First-principles data

Within PET-MAD, by classical dynamics, KAg3S2 in R-3m, no. 166 (element: Ag, temperature: 600, vacancies: 0) (remark: an upper limit) is found to have a log10 of the Ag tracer diffusivity D* (or its upper limit) from 600 K MD simulations of the pristine crystal with a universal ML force field of -7.83 cm²/s and a log₁₀ σ_ion of Ag (value or upper limit, 600 K, perfect crystal, uMLIP-MD) of -3.04 S/cm.